wurtzite AlN with Gd on 41.7% of the cation sites, stress-free, one quasi-random Al28Gd20N48 cell / r2SCAN+rVV10 / effective CN of Al 3.9 / average bond length of Al 1.930 angstrom / effective CN of Gd 4.0 / average bond length of Gd 2.263 angstrom / effective CN of N 3.2 / average bond length of N 1.994 angstrom
AlMe2(OiPr) adsorbed on fluorinated α-Al2O3(0001), with 15.3 bridging F per nm², coverage 0.73 per nm², intact / ωB97M-V//r2SCAN+rVV10 (remark: not checked against measurements; counts from the monomer, though the vapour can be largely dimers) / adsorption energy E_ads (negative = exothermic) -0.57 eV
*Al(CH3)3 → *Al(CH3)2 + *CH3 on Al3Sc(111) (Al/Sc-terminated, Sc precoverage 10.3 nm⁻²), 1.16 nm² cell / rev-vdW-DF2 (remark: this method missed its lab check on clean surfaces' barriers; the surface itself rearranges; the program warned about an electronic state; the barrier may be too high, as the path starts above the reactants' lowest state) / activation energy (Ea) relative to the adsorbed reactant state 0.51 eV
wurtzite AlN (space group P63mc), Hf on Al's site next to O on N's site, in its lowest form at each charge / HSE06 (remark: not checked against measurements) / relaxation volume in charge state -1 with the Fermi level at the valence band maximum 13.0 Å³ / ΔV_rel (q = -1, EF = EC) 6.0 Å³ / ∂E^f/∂ε_biax, (001) plane, tensile ε > 0, q = -1, EF = VBM -349 meV/% / strain derivative of the defect formation energy for uniaxial stress along [100] (tensile strain positive), charge state -1, EF at the VBM, minimum over defect orientations -136 meV/% / max ∂E_form/∂ε for [100] uniaxial stress, tension positive, maximum taken over orientations, charge state q = -1, εF = VBM -118 meV/%